Calculations on BaCu2O4Pd (P4/mmm, no. 123) with DFT (r2SCAN) yield a net magnetic moment μ of 0.00 μ_B/atom.
Calculations on F6NbV (I4/mmm, no. 139) with r2SCAN+U yield a net magnetic moment μ of 0.00 μ_B/atom.
With hybrid DFT (HSE06), we obtain for BeF4K2 (I-4, no. 82) a net magnetic moment μ of 0.00 μ_B/atom.
Calculations on F6Hg2OTh (Fd-3m, no. 227) with DFT (r2SCAN) yield a net magnetic moment μ of 0.00 μ_B/atom.